{"compound": "bare Cu(111)", "system": "reaction Et* → CH2=CH2* + H* (ligand's decomposition on a metal; following C2H6 → Et* + H), 0.88 nm² cell", "method": "transition-state theory on rev-vdW-DF2//r2SCAN+rVV10", "log10(k/s⁻¹) at 100 °C": 4.4, "log10(k/s⁻¹) at 200 °C": 6.1, "log10(k/s⁻¹) at 300 °C": 7.3, "log10(k/s⁻¹) at 400 °C": 8.2}
{"compound": "CH₃NH₂ adspecies on the Si-terminated (011) surface of IrSi (cell axes b < a < c)", "method": "detailed balance with unit sticking on rev-vdW-DF2", "remark": "this method missed its lab check on binding energies", "desorption rate constant at 200 °C, log10(k/s⁻¹)": 1.1, "desorption rate constant at 300 °C, log10(k/s⁻¹)": 3.7, "desorption rate constant at 400 °C, log10(k/s⁻¹)": 5.6}